{"formula": "B2S2O9", "sg": "C2", "case": "+1.5% biaxial strain in the (001) plane, other dimensions held", "xc": "LDA", "calculated E_g [eV]": 7.0}
{"formula": "NbAu6Ag", "sg": "C2/m, no. 12", "case": "[001] axis strained uniaxially by -1.2%", "xc": "r²SCAN", "calculated E_g [eV]": 0.0}
{"formula": "C3H7PO2", "sg": "P-1", "case": "at 1 GPa", "xc": "AK13", "calculated E_g [eV]": 4.6}
{"formula": "LiCuZnHfS4", "sg": "P222", "case": "-2% uniaxial strain along [010]", "xc": "r2SCAN0", "calculated E_g [eV]": 3.4}
{"formula": "LiCa2AlSe4", "sg": "I-4, no. 82", "xc": "HSE", "calculated E_g [eV]": 3.8}
{"formula": "NbWZr2S8", "sg": "P3m1, no. 156", "case": "P = 0.5 GPa", "xc": "r2SCAN+D3(BJ)", "calculated E_g [eV]": 0.0}
{"formula": "Ba2Pt2Pd2P3", "sg": "I-4m2, no. 119", "xc": "rev-vdW-DF2", "calculated E_g [eV]": 0.0}
{"formula": "HfZrCo2Pt2Zn2", "sg": "P-4m2, no. 115", "case": "at the lattice parameters of HfZrCo2Ni2Zn2", "xc": "HSE", "calculated E_g [eV]": 0.0}
{"formula": "A15 V3Au", "case": "[001] axis strained uniaxially by -0.5%", "measured": "unstrained V3Au (A15, Pm-3n): band gap 0 eV (a metal, no gap)", "xc": "MS-PBEl", "calculated E_g [eV]": 0.0}
{"formula": "KNaBeGeCl6", "sg": "R3", "case": "+2% biaxial strain in the (0001) plane", "xc": "TASK", "calculated E_g [eV]": 5.8}
{"formula": "TiRu6Ge6", "sg": "P6/mmm, no. 191", "xc": "HISS", "calculated E_g [eV]": 0.0}
{"formula": "MnFe8Pt2Pd", "sg": "Amm2, no. 38", "case": "[001]–[010] shear strain: +6.75%", "xc": "HSE", "remark": "not the ground state", "calculated E_g [eV]": 0.0}
{"formula": "Lu4Sc2RhO12", "sg": "P1", "xc": "HSE", "calculated E_g [eV]": 1.2}
{"formula": "Mo2Cr3C2", "sg": "C2/m, no. 12", "case": "[100] axis strained uniaxially by +2.4%", "xc": "HSE", "calculated E_g [eV]": 0.0}
{"formula": "PtAl4Si", "sg": "P4/mmm, no. 123", "xc": "r2SCAN+SOC", "calculated E_g [eV]": 0.0}
{"formula": "CBr2Se4", "sg": "Pna21", "case": "at 1.5 GPa", "xc": "DD-RSH-CAM", "calculated E_g [eV]": 2.3}